Q: What does r2SCAN on HSE06 geometries give for Al on Si's site next to Mg on Si's site in beta-Si3N4 in P63/m (charge 0, spin 1/2, about C1 symmetry)?
A: The net spin on all the Al atoms is 0.00 electrons, the net spin on all the Mg atoms is 0.00 electrons, the net spin on all the N atoms is 1.03 electrons and the net spin on all the Si atoms is -0.02 electrons.

Task: estimate the DD-PBE0 on HSE06 geometries result for the Al–Ti complex (Al_{Zr}–Ti_{Hf}) in ordered Hf0.5Zr0.5O2 in Pc (polar orthorhombic phase, alternating Hf/Zr (001) layers, charge state 0, S = 1/2, approximately C1 symmetry) (remark: a lower, rearranged state exists).
Answer: net spin on all the Al atoms -0.01 electrons, net spin on all the Hf atoms -0.01 electrons, net spin on all the O atoms 1.03 electrons, net spin on all the Ti atoms 0.00 electrons and net spin on all the Zr atoms -0.01 electrons

Task: estimate the HSE06 result for the Al–Be complex (Al_{B}–Be_{B}) in hexagonal BN (experimental lattice parameters, defect charge +1, spin state S = 1, approx. C1).
Answer: net spin on all the Al atoms 0.00 electrons, net spin on all the B atoms -0.06 electrons, net spin on all the Be atoms 0.00 electrons and net spin on all the N atoms 2.06 electrons

Task: estimate the PBEsol on HSE06 geometries result for Os on Al's site in alpha-Al2O3 in R-3c (charge 0, spin 1/2, about C3 symmetry).
Answer: net spin on all the Al atoms 0.02 electrons, net spin on all the O atoms 0.25 electrons and net spin on all the Os atoms 0.73 electrons

Task: estimate the r2SCAN on HSE06 geometries result for the Zn–Zn complex (Zn_{Al}–Zn_{Al}) in wurtzite AlN in P63mc (Q = +1, S = 3/2, point group ~Cs).
Answer: net spin on all the Al atoms 0.01 electrons, net spin on all the N atoms 2.78 electrons and net spin on all the Zn atoms 0.21 electrons

Task: estimate the r2SCAN on HSE06 geometries result for the Al–O complex (Al_{Si}–O_{N}) in sinoite (Si2N2O) (-1 charge state, S = 1/2, symmetry close to C1) (remark: this charge is never the stable one).
Answer: net spin on all the Al atoms 0.00 electrons, net spin on all the N atoms 0.21 electrons, net spin on all the O atoms 0.14 electrons and net spin on all the Si atoms 0.65 electrons

Q: What does PBEsol on HSE06 geometries give for Al on C's site next to B on C's site in C in Fd-3m (charge -1, spin 1/2, about C3v symmetry)?
A: The net spin on all the Al atoms is 0.16 electrons, the net spin on all the B atoms is 0.42 electrons and the net spin on all the C atoms is 0.42 electrons.

Q: What does r2SCAN on HSE06 geometries give for the Al–Ca complex (Al_{Ga}–Ca_{Ga}) in beta-Ga2O3 (0 charge state, spin-1/2, at Ga sites with 6 and 6 O neighbors at average distances of 2.00 and 2.00 Å respectively, near-C1 symmetry)?
A: The net spin on all the Al atoms is -0.01 electrons, the net spin on all the Ca atoms is 0.00 electrons, the net spin on all the Ga atoms is -0.01 electrons and the net spin on all the O atoms is 1.02 electrons.